Computed values

amorphous InGaZnO_x (In/Ga/Zn molar ratio 2/1/3), In atom (with a share of the trapped electrons; neighbours O at 2.08, 2.17, 2.21 and 2.29 Å; nearest metal In at 2.82 Å; 2.67 Å from the defect) at interstitial H (charge -1; as a hydroxyl; nearest metals Zn at 2.4 Å, Ga at 2.5 Å, In at 2.7 Å, In at 2.7 Å and In at 2.7 Å); LAK on r2SCAN geometries (remark: such values missed their lab check, which had only other elements; a learned potential made the glass; metals trap two of the electrons, and in HSE06 such forms are almost never as stable as charge +1; includes a lasting rearrangement of the glass); ¹¹⁵In NQCC (C_Q): -241 MHz; quadrupolar asymmetry parameter η_Q: 0.79
reaction COH* → OH* + C* on Si-terminated hexagonal MoSi2(10-11); optB88-vdW//rev-vdW-DF2 (remark: the same calculation in rev-vdW-DF2 missed its lab check); intrinsic activation energy of the surface step, from the adsorbed reactant: 0.69 eV
reaction Hf(Cp)* + H* → Hf* + CpH* on Si-terminated HfSi(210) (axes b < c < a); optB88-vdW//rev-vdW-DF2 (remark: this method puts whole depositions too far uphill); surface reaction energy ΔE, each adsorbate in its own cell: 2.16 eV
α-cristobalite SiO2(101) surface with 4.9 NH2/nm², reaction N-H* + InMe3 → N-InMe2* + CH4 (first ligand exchange), 1.63 nm² cell; r2SCAN+rVV10 (remark: the surface is metastable, as it has a lower form); top of the slab's occupied states referenced to vacuum before the step: -5.93 eV; energy of the slab's lowest unoccupied state relative to the vacuum level before reaction: -0.50 eV; surface-normal dipole of the simulation cell at the TS minus that of the surface before reaction (positive outwards): -0.34 e Å